{"compound": "BeZn3Se4", "space_group": "No. 215", "method": "r²SCAN", "cell length a [Å]": 5.540, "density [g/cm^3]": 5.088, "mean nearest-neighbour (NN) spacing [Å]": 2.336, "mean separation ⟨d⟩ between zinc and its 4 closest neighbors [Å]": 2.444}